First-principles data

Within r2SCAN, O vacancy with added H near the amorphous SiO₂/amorphous InGaZnO₄ interface (2.2 Å into the amorphous InGaZnO4 from interface 2) (remark: one site in one model; the defect moves or rebonds away from this site; an unsure charge correction; a lower structure may be missing; the passivant doesn't stay bonded at the defect; includes a wider rearrangement of the stack; not checked against measurements) is found to have a binding energy (positive if bound) relative to interstitial H 6.0 Å into the amorphous InGaZnO₄, Fermi level at the VBM of amorphous InGaZnO₄ of 0.65 eV and an Eb(H) referenced to H interstitial 6.0 Å inside a-InGaZnO₄, bound > 0, EF = EC of a-InGaZnO₄ of 0.65 eV.